Computed values

Crystal	Symmetry	System	Theory	Remark	Result
adlayer of TaCp on N-terminated ε-TaN(10-11)	-	1.12 nm² cell	r2SCAN+rVV10//rev-vdW-DF2	not checked against measurements; a forced packing, past saturation	adlayer formation energy per adsorbate at 5.4/nm², with bulk Ta, gaseous CH4 and gaseous H2 as reference states 5.79 eV
monoclinic As2Se3	P21/c	interstitial Zn	hybrid DFT (HSE06)	-	minimum Zn–Se interatomic distance in charge state +2 2.58 angstrom; minimum Zn–As interatomic distance in charge state 0 2.45 angstrom
dissociation of adsorbed MoO2I2 into adsorbed MoO2I and I on O-precovered Mo(110) (10.7 O atoms per nm²)	-	1.12 nm² cell	harmonic transition-state theory on rev-vdW-DF2	this method missed its lab check on clean surfaces' barriers; the layer has a lower arrangement that the search missed; the barrier may be far too high, as the path may not begin at the reactant's lowest pose; the layer rearranges into a higher form than its reference, and a lower one may exist; no saddle was found on the path	log10 of the reactive uptake coefficient at 300 °C, excluding site blocking by the layer 0.0
C	No. 227	substitutional N dopant	DD-RSH-CAM	this method missed its lab check on levels	PL FWHM (300 K, hole capture, initial charge 0) 0.78 eV
Hf(CH3O)(MeCp)2(CH3)(NH2) adsorbed on Hf/N-terminated HfN(100)	-	-	rev-vdW-DF2	the program warned about an electronic state; some starts fell apart, so it may be short-lived	net QTAIM charge on the adsorbate -0.98 e; work-function difference between the surface with and without the adsorbate, one adsorbate per 1.54 nm² -0.31 eV; top harmonic vibrational frequency of the adsorbed species 3375 cm^-1
β-Ga2O3	No. 12	Mg interstitial	DD-RSH-CAM	a further charge may be stable; a lower state may be missing; this method missed its lab check	highest thermodynamically stable charge state 2 e; lowest stable charge state 0.00 e
cyclo[CH2CH2CH2CH2CH](ads) on NiSi2(111), Si-terminated	-	-	r2SCAN+rVV10//rev-vdW-DF2	the same calculation in rev-vdW-DF2 missed its lab check	formation energy referenced to gas-phase CH4 and H2 3.27 eV
gas-phase reaction SeMe(NEtMe) → SeMe + NEtMe	-	-	ωB97M(2)//PBE0-D3(BJ)	not checked against measurements	bond strength as the dissociation enthalpy at T = 298 K 209.0 kJ mol⁻¹
polar orthorhombic (Pca21) ZrO2 with Ge on 6.25% of the cation sites	-	clamped to the polar phase's (001) plane at 0% biaxial strain, in its own lowest orientation, one quasi-random Zr30Ge2O64 cell	HSE06 on r2SCAN+rVV10 geometries	not checked against measurements	energy difference from the polar Pca2_1 film, E − E_film(Pca2_1) 0.0 meV per formula unit
bilayer-stepped 4H-SiC(000-1), otherwise H-saturated	-	reaction C2H2(g) → C2H2* (addition to dangling bonds; one C atom bonds to the bare site) at a bare Si atom at a step's edge, a neighbouring Si bears H, 2.62 nm² cell	ωB97M-V//r2SCAN+rVV10 with a CCSD(T) cluster correction	not checked against measurements	energy of adsorption before reaction, with negative values for bound states -0.26 eV; product energy referenced to the separated reactants -1.14 eV
Pb(OH)3 → Pb(OH)2 + OH (gas phase)	-	-	PBE0-D3(BJ)//ωB97X-D3(BJ)	not checked against measurements	0 K bond dissociation energy 0.94 eV
amorphous In-Zn oxide (In:Zn = 1:5)	-	Zn atom (bonded to 4 O; 3.13 Å from the defect) at an O vacancy holding one H (charge +1; as H on metal; the missing O was bonded to 4 Zn; nearest metals Zn at 1.9 Å, Zn at 2.0 Å, Zn at 2.0 Å, Zn at 2.8 Å and Zn at 3.1 Å)	HSE06 on r2SCAN geometries	such values missed their lab check; a learned potential made the glass	zinc-67 quadrupolar coupling C_Q 12.9 MHz